DFT results

formula & case & method & remark & core-level Hf 4f7/2 binding energy (from the vacuum level of the adsorbate-free surface, calibrated to one measured line) [eV] \\
\hline
surface-hydroxylated m-HfO₂(-111) (2.3 OH_t and 2.3 OH_br per nm²) & surface Hf atom (bonded to 6 O, and to C of the adsorbate; 1.6 Å below the adsorbate-free surface's top heavy atom) beside the adsorbed product of the step O-H* + AlMe3 → O-AlMe2* + CH4, adsorbed at a surface density of 0.76 × 10¹⁴ per cm² & HSE06 ΔSCF on r²SCAN+rVV10 geometries & its lab check passed, but had no case like this; its calibration, in a metal, may not carry over; the product may have lower forms; less sure for a transition metal in a compound & 21.57 \\
a-InGaZnO₄ (6.9 OH/nm²) & Hf atom (in C12H33HfN4; bonded to 4 N, and to 2 O of the surface) of reacted Hf(NEtMe)4 (turned into C12H33HfN4 (with H from the slab, on Ga and O)), adsorbed at a surface density of 0.43 × 10¹⁴ per cm² & HSE06 ΔSCF on r²SCAN+rVV10 geometries & its lab check passed, but had no case like this; one small patch, and a learned potential made the glass; the surface is metastable, as it has a lower form; its calibration, in a metal, may not carry over; other products may be lower; less sure for a transition metal in a compound & 20.33 \\
hydroxylated monoclinic ZrO2(-111), with 4.5 bridging OH per nm² & Hf atom (in C6H16HfN2; bonded to 2 N, and to 4 O of the surface) of the adsorbed product of the step O-H* + O-Hf(NEtMe)3* → (O)2Hf(NEtMe)2* + HNEtMe (earlier: Hf(NEtMe)4 binds at O-H and loses NEtMe as HNEtMe), coverage 0.75 per nm² & PBEsol ΔSCF on r²SCAN+rVV10 geometries & its lab check passed, but had no case like this; its calibration, in a metal, may not carry over; the product may have lower forms; less sure for a transition metal in a compound & 19.66 \\